Computed values

We ran DFT (r2SCAN) on Au₆Ag₂Ge(010) surface (Cmmm) (film thickness 21.1 Å) and found that its γ_surf is 0.98 J/m2.

We ran r²SCAN+SOC on the (110) surface of Sc2RhPd (P4/mmm) (11.3 Å film) (remark: doubtful: it includes the strain energy of another functional's geometry) and found that its γ_surf is 1.44 J/m2.

When ZrCuGeAs(100) surface (P4/nmm) (film thickness 9.2 Å) is calculated with optPBE-vdW (remark: doubtful: it includes the strain energy of another functional's geometry), the γ_surf is 1.52 J/m2.

When the (110) surface of TaCo2Al (Fm-3m) (6.2 Å film) is calculated with SevenNet-l3i5 (machine-learned potential), the γ_surf is 1.85 J/m2.

When the (001) surface of Ti2Sn (I4/mmm) (4.5 Å film) is calculated with DFT-PBEsol, the γ_surf is 2.57 J/m2.

We ran DFT (LDA) on the (10-10) surface of Mg3IrCu2 (P-3m1) (3.8 Å film) (remark: doubtful: it includes the strain energy of another functional's geometry) and found that its γ_surf is 1.33 J/m2.

When In₂S₃(100) surface (P2₁/m) (film thickness 12.4 Å) is calculated with DFT (r2SCAN) (remark: doubtful: it includes the strain energy of another functional's geometry), the γ_surf is 0.39 J/m2.

When RhCo₂Al₃(110) surface (P4/mmm) (film thickness 6.1 Å) is calculated with DFT-PBEsol, the γ_surf is 2.31 J/m2.

When the (100) surface of PbTi2O5 (Pmmn) (7.4 Å film) is calculated with DFT-PBEsol, the γ_surf is 0.69 J/m2.

We ran r²SCAN+rVV10 on Ta₄MoCr(110) surface (P4/mmm) (film thickness 6.7 Å) and found that its γ_surf is 3.13 J/m2.

We ran DFT-PBEsol on Lu₂O₂Se(112̄0) surface (P6₃/mmc) (film thickness 3.7 Å) and found that its γ_surf is 0.99 J/m2.

When the (110) surface of Fr2PdH6 (Fm-3m) (9.6 Å film) is calculated with DFT-PBEsol, the γ_surf is 0.16 J/m2.

When CoPt₃Cu₃(112̄0) surface (R3m) (film thickness 6.6 Å) is calculated with DFT (LDA) (remark: doubtful: it includes the strain energy of another functional's geometry), the γ_surf is 2.54 J/m2.

We ran DFT (r2SCAN) on GaAlB₂P₄(010) surface (Cm) (film thickness 3.5 Å) and found that its γ_surf is 0.73 J/m2.

We ran SCAN+rVV10 on AgGaO₂(100) surface (Pna2₁) (film thickness 13.6 Å) (remark: doubtful: it includes the strain energy of another functional's geometry) and found that its γ_surf is 1.13 J/m2.

We ran DFT-PBEsol on Mn₃Sb₂(101̄1) surface (R3̄m) (film thickness 17.9 Å) (remark: doubtful) and found that its γ_surf is 0.93 J/m2.

When Ca₂LaSbO₆(001) surface (P2₁/c) (film thickness 16.5 Å) is calculated with PBEsol+D3 (remark: doubtful: it includes the strain energy of another functional's geometry), the γ_surf is 1.56 J/m2.

We ran HSEsol on ScPd₂Cu(100) surface (I4/mmm) (film thickness 10.1 Å) (remark: doubtful: it includes the strain energy of another functional's geometry) and found that its γ_surf is 1.78 J/m2.

We ran PET-OMAD-S (machine-learned potential) on the (10-10) surface of Mo2PtC (P-3m1) (7.5 Å film) and found that its γ_surf is 2.18 J/m2.

We ran DFT (r2SCAN) on MoAlSb(100) surface (I4mm) (film thickness 6.9 Å) and found that its γ_surf is 2.06 J/m2.

When TiRh(010) surface (Cmcm) (film thickness 9.3 Å) is calculated with DFT (r2SCAN), the γ_surf is 1.83 J/m2.

We ran DFT-PBEsol on Cs₂MoOCl₅(100) surface (I4mm) (film thickness 7.2 Å) and found that its γ_surf is 0.09 J/m2.

When RbBaHgBi(110) surface (F4̄3m) (film thickness 8.9 Å) is calculated with DFT-PBEsol, the γ_surf is 0.33 J/m2.

We ran BEEF-vdW on SrCaTi₂O₆(100) surface (I4̄2m) (film thickness 10.8 Å) (remark: doubtful: it includes the strain energy of another functional's geometry) and found that its γ_surf is 0.90 J/m2.

When Ru₅Ni₃(112̄0) surface (P6̄m2) (film thickness 6.6 Å) is calculated with GAM (remark: doubtful: it includes the strain energy of another functional's geometry), the γ_surf is 2.97 J/m2.

When Zr₂AuAg(110) surface (P4mm) (film thickness 7.4 Å) is calculated with hybrid DFT (HSE06) (remark: doubtful: it includes the strain energy of another functional's geometry), the γ_surf is 1.63 J/m2.

When Pd₂NiAu₃Sn₆(110) surface (C2/m) (film thickness 8.1 Å) is calculated with DFT-PBEsol, the γ_surf is 1.01 J/m2.

We ran hybrid DFT (HSE06) on AgAlSe₂(101) surface (P4₂/m) (film thickness 8.6 Å) and found that its γ_surf is 0.32 J/m2.

When VMo₂C₂(112̄0) surface (R3̄m) (film thickness 8.9 Å) is calculated with r²SCAN+SOC (remark: doubtful: it includes the strain energy of another functional's geometry), the γ_surf is 3.01 J/m2.

We ran DFT-PBEsol on LiTaIrAl(110) surface (F4̄3m) (film thickness 10.8 Å) and found that its γ_surf is 2.50 J/m2.

When Cu₂CdGeSeTe₃(010) surface (Cm) (film thickness 12.8 Å) is calculated with hybrid DFT (HSE06), the γ_surf is 0.42 J/m2.

We ran DFT (LDA) on Sc₂SiTe(101̄0) surface (R3̄m) (film thickness 4.5 Å) (remark: doubtful: it includes the strain energy of another functional's geometry) and found that its γ_surf is 1.15 J/m2.